formula & space group & case & theory & magnetic moment [μB per atom] \\
\hline
InCrGaF$_{6}$ & C2, no. 5 & - & r2SCAN+rVV10 & 0.44 \\
BaSrCrSnO$_{6}$ & F$\bar{4}$3m, no. 216 & biaxial ε$_{∥}$ = -3%, (001) plane & PBEsol & 0.20 \\